DFT results

Ir$_{2}$Pd [No. 139] | DFT-LDA | volume: 13.9 Å³ per atom
ordered Sn$_{0.25}$Si$_{0.25}$Ge$_{0.5}$ [No. 115] | DFT (PBE) | volume: 25.8 Å³ per atom